Computed values

AlHfIr2 in Fm-3m
functional: PBEsol
density: 15.81 g/cm³
mean distance to the nearest neighbour: 2.720 Å
lattice constant a: 6.281 Å
mean distance from the Al site to its 8 nearest neighbours: 2.720 Å

GeF4 in I-43m
functional: HSE06+D3
density: 3.006 g/cm³
mean distance to the nearest neighbour: 1.690 Å
shortest distance from F to its first shell of neighbours: 1.690 Å
longest distance from F to its first shell of neighbours: 1.690 Å
measured: density = 3.148 g/cm³ (solid)